Formula	Space group	Functional	Square-wire resistivity ρ (w = 8 nm, T = 300 K) [micro-ohm cm]
Ti$_{2}$AsN	P6$_{3}$/mmc	PBEsol	49.2